Calculated properties

gas-phase dissociative electron attachment e⁻ + LaH(tBu)2 → La(tBu)2 + H⁻ by B2GP-PLYP-D3(BJ)//ωB97X-D3(BJ) (remark: not checked against measurements) → thermochemical threshold energy at 0 K 2.30 eV
gas-phase ion-pair production with cation rearrangement (e⁻ + SeCl(NiPr2) → SeCl⁻ + NiPr2⁺ + e⁻) by CCSD(T)//ωB97X-D3(BJ) (remark: not checked against measurements) → thermochemical threshold energy at 0 K 4.63 eV
gas-phase dissociative ionization e⁻ + Co(CO)(NO)(thf) → Co(NO)(thf)⁺ + CO + 2 e⁻, thf: tetrahydrofuran by B2GP-PLYP-D3(BJ)//ωB97X-D3(BJ) (remark: not checked against measurements; a ground state's spin is unsure) → thermochemical threshold energy at 0 K 7.25 eV
gas-phase dissociative ionization e⁻ + MoO2H(iPr-amd) → MoO2(iPr-amd) + H⁺ + 2 e⁻, iPr-amd: N,N'-diisopropylacetamidinato by ωB97M-V//ωB97X-D3(BJ) (remark: not checked against measurements) → thermochemical threshold energy at 0 K 15.83 eV
gas-phase dissociative electron attachment e⁻ + Ti(NMe2)2 → Ti(NMe2)⁻ + NMe2 by CCSD(T)//ωB97X-D3(BJ) (remark: not checked against measurements) → thermochemical threshold energy at 0 K 2.94 eV
gas-phase dissociative ionization e⁻ + MgCl(NEt2) → Mg(NEt2) + Cl⁺ + 2 e⁻ by CCSD(T)//ωB97X-D3(BJ) (remark: not checked against measurements) → thermochemical threshold energy at 0 K 17.83 eV
the gas-phase dissociative electron attachment e⁻ + ScCp2Br → ScCpBr⁻ + Cp by ωB97M-V//ωB97X-D3(BJ) (remark: not checked against measurements; a ground state's spin is unsure) → thermochemical threshold energy at 0 K 3.63 eV
dissociative attachment process e + TiF4(PH3) → F + TiF3(PH3)⁻ in the gas phase by CCSD(T)//ωB97X-D3(BJ) (remark: not checked against measurements; some of this molecule's thresholds have a large triples correction) → thermochemical threshold energy at 0 K 4.96 eV
gas-phase dissociative ionization e⁻ + Te(NEt2)(OH) → Te(OH) + NEt2⁺ (rearranged) + 2 e⁻ by ωB97M-V//ωB97X-D3(BJ) (remark: not checked against measurements) → thermochemical threshold energy at 0 K 7.02 eV
the gas-phase ion-pair formation e⁻ + BMe2(hfac) → BMe2⁺ + hfac⁻ + e⁻, hfac: hexafluoroacetylacetonato by PBE0-D3(BJ)//ωB97X-D3(BJ) (remark: not checked against measurements) → thermochemical threshold energy at 0 K 7.60 eV
gas-phase reaction e⁻ + MoO2Cl2·THF → [MoOCl2·THF]⁺ + O + 2 e⁻, thf: tetrahydrofuran by PBE0-D3(BJ)//ωB97X-D3(BJ) (remark: not checked against measurements) → thermochemical threshold energy at 0 K 12.49 eV
gas-phase dissociative ionization e⁻ + Pt(vtms)(CO)2 → Pt(vtms)(CO) + CO⁺ + 2 e⁻, vtms: vinyltrimethylsilane by ωB97M-V//ωB97X-D3(BJ) (remark: not checked against measurements) → thermochemical threshold energy at 0 K 15.52 eV